We ran r²SCAN on Hf3Au3Zn3Al2Ga [P-1] and found that its average volume per atom is 16.9 Å³/atom.
When Gd2Co2B3C [P1] (at 6 GPa) is calculated with MACE-MPA-0 (machine-learned potential), the average volume per atom is 12.7 Å³/atom.